First-principles data

We ran PET-OMAD-S (machine-learned potential) on Sr2PN [Cm] and found that its average volume per atom is 25.9 Å^3/atom.